DFT results

At the r2SCAN+rVV10 level, a shorted capacitor of polar (Pca21) Hf0.5Zr0.5O2 (001) between Mo(110) electrodes (8 cation planes thick, ordered alloy, bcc Mo strained to fit the film, abrupt single-domain model, polarization counted from cubic fluorite, with Y in place of all the outermost cations and 1/2 O removed for each outermost cation at its top interface, polarized away from the top interface, at the interface that the polarization points away from) (remark: not checked against measurements) shows an interfacial separation (outermost film cations to first electrode plane) of 3.07 angstrom, a buckling Δz of the first electrode plane of 0.17 angstrom, a net Bader charge on the half of the electrode adjacent to the interface of 0.77 e/nm², an average net charge on the film's outermost oxygen atoms from Bader analysis of -1.21 e and a maximum height of the film's O atoms above its outermost cation plane of 1.78 angstrom.
At the r2SCAN+rVV10 level, a shorted capacitor of polar (Pca21) Hf0.5Zr0.5O2 (001) between W(110) electrodes (8 cation planes thick, ordered alloy, at -2% biaxial strain, bcc W strained to fit the film, abrupt single-domain model, polarization counted from cubic fluorite, at the interface that the polarization points toward) (remark: not checked against measurements) shows an interfacial separation (outermost film cations to first electrode plane) of 2.57 angstrom, a buckling Δz of the first electrode plane of 0.32 angstrom, a net Bader charge on the half of the electrode adjacent to the interface of -0.11 e/nm², an average net charge on the film's outermost oxygen atoms from Bader analysis of -1.26 e and a maximum height of the film's O atoms above its outermost cation plane of 0.90 angstrom.